Calculated properties

Within r2SCAN, Ca3CdZnAs2Se2 in R3m, rhombohedral is found to have a V/N of 24.2 Å³ per atom. Within r²SCAN+rVV10, CdIn2SnP4 in I-4, tetragonal is found to have a modulus of elasticity in shear of 32 GPa and a modulus of elasticity of 84 GPa. Ni2Rh3 in P2_1/m, monoclinic was studied in r2SCAN, where its V/N equals 12.8 Å³ per atom. A (01-12) slab of ScCuSb in P3m1, trigonal was studied in r2SCAN, where its specific surface energy equals 1.01 J/m^2. Mn2NbGa in Fm-3m, cubic was studied in OFR2, where its V/N equals 13.1 Å³ per atom. Within G₀W₀@r²SCAN, Ruddlesden-Popper Ba2ZrO4 (start: r²SCAN) is found to have a minimum direct band gap E_g (G0W0 on r2SCAN) of 5.38 eV and a ΔE_g (direct minus fundamental, G0W0 from r²SCAN) of 0.18 eV. Within r2SCAN, AlGe14Si in R3m, rhombohedral is found to have a ρ of 4.88 g cm⁻³, a decomposition energy (negative if stable) of 30 meV/atom, a crystal binding energy relative to isolated atoms of 3.88 eV per atom and an electronic density of states at the Fermi level N(E_F) of 0.20 per eV per atom. TiSn3Ge4O12 in P-1, triclinic was studied in r2SCAN, where its computed band gap E_g equals 1.94 eV.